First-principles data

Within CCSD(T)//PBE0-D3(BJ), the gas-phase reaction SiMe3I → SiMe3 + I is found to have a bond dissociation enthalpy at 298 K of 339.7 kJ/mol.
the gas-phase reaction Ag(MeCp) → Ag + MeCp was studied in ωB97M(2)//PBE0-D3(BJ) (remark: not checked against measurements), where its bond dissociation enthalpy at 298 K equals 142.4 kJ/mol.
the gas-phase reaction Si(iPr)4 → Si(iPr)3 + iPr was studied in CCSD(T)//PBE0-D3(BJ), where its bond dissociation enthalpy at 298 K equals 344.6 kJ/mol.
Within ωB97M-V//PBE0-D3(BJ), the gas-phase reaction MoCl5(hmds) → MoCl5 + hmds (hmds: bis(trimethylsilyl)amido) (remark: not checked against measurements; unsure, as CCSD(T) disagrees) is found to have a bond dissociation enthalpy at 298 K of 128.8 kJ/mol, a G(products) − G(reactants) at 298 K and 1 bar of 60 kJ/mol, a G(products) − G(reactants) at 500 K and 1 bar of 13 kJ/mol and a G(products) − G(reactants) at 700 K and 1 bar of -34 kJ/mol.
Within ωB97M-V//PBE0-D3(BJ), the gas-phase reaction AlCl2(NHtBu) → AlCl2 + NHtBu (remark: not checked against measurements) is found to have a bond dissociation enthalpy at 298 K of 424.2 kJ/mol, a G(products) − G(reactants) at 298 K and 1 bar of 368 kJ/mol, a G(products) − G(reactants) at 500 K and 1 bar of 327 kJ/mol and a G(products) − G(reactants) at 700 K and 1 bar of 287 kJ/mol.
the gas-phase reaction AuMe3(PMe3) → AuMe3 + PMe3 was studied in ωB97M-V//PBE0-D3(BJ) (remark: this method missed its lab check), where its bond dissociation enthalpy at 298 K equals 176.2 kJ/mol, its G(products) − G(reactants) at 298 K and 1 bar equals 123 kJ/mol, its G(products) − G(reactants) at 500 K and 1 bar equals 86 kJ/mol and its G(products) − G(reactants) at 700 K and 1 bar equals 51 kJ/mol.
Within PBE0-D3(BJ), the gas-phase reaction TeHCl → TeH + Cl (remark: spin-orbit coupling is treated only roughly) is found to have a bond dissociation enthalpy at 298 K of 249.0 kJ/mol and an entropy of reaction, ΔS_rxn (T = 298 K, P = 1 bar) of 105 J/(mol K).
the gas-phase reaction B(nPr)3 → B(nPr)2 + nPr was studied in r²SCAN-D4//PBE0-D3(BJ) (remark: not checked against measurements), where its bond dissociation enthalpy at 298 K equals 377.4 kJ/mol.